Crystal  System  Theory  Remark  Indium-115 quadrupolar coupling C_Q [MHz]
low-density amorphous structure of InGaZnO4 at 4.75 grams per cubic centimetre  In atom (bonded to 5 O; 2.84 Å from the defect) at an O vacancy (charge +2; the missing O was bonded to 2 In and 1 Ga; nearest metals Ga at 2.0 Å, In at 2.4 Å, Zn at 2.8 Å, Ga at 2.8 Å and In at 2.8 Å)  LAK on r2SCAN geometries  such values missed their lab check, which had only other elements; a learned potential made the glass; includes a lasting rearrangement of the glass  357